Computed values

## Si (space group Fd-3m), ordered alloy with Sn on 1 of 16 Si sites, neutral Si15Sn cell of symmetry F-43m, in tension along [111], other stresses relaxed
HSE06 on r2SCAN geometries results
remark: on a coarse k-mesh that may miss the band edges
band gap (from the highest filled to the lowest empty level, so zero if the guest adds carriers, at r2SCAN's highest stress): 0.00 eV